compound	space group	case	method	result	experiment
cubic Au1 Cu2 In1	F-43m	-	DFT (PBE)	density of states within about 0.2 eV of the Fermi energy 0.274 states/eV per atom; average electron speed at the Fermi level 12.64 10⁵ m/s	-
polar orthorhombic hafnium oxide	Pca21	at 8 GPa	DFT (PBE)	computed band gap E_g 4.46 eV	HfO2 (phase not stated) at ambient pressure: band gap 5.8 eV (approximate value)